DFT results

r2SCAN, from the optical spectrum gives Sc4Si7 (P-6m2) a plasma frequency of the Drude term of 3.10 eV.
HSE06 gives alpha-Al2O3 (R-3c) (temperature: 300) a lattice thermal conductivity along the c axis at room temperature (BTE, HSE06) of 38.58 W/m·K. Measurements on it find a thermal conductivity of 35 W/(m K) (sapphire, single crystal, along c, 311 K, high vacuum apparatus).